Computed values

hexagonal V2CAs (space group P63/mmc, No. 194)
functional: r2SCAN meta-GGA
r2SCAN electron-phonon resistivity at 300 K in the lowest-resistivity direction: 22.08 uOhm cm

Sc11Ni4Al9 (space group Cmmm)
functional: r²SCAN, from the optical spectrum
ωp,intra: 2.74 eV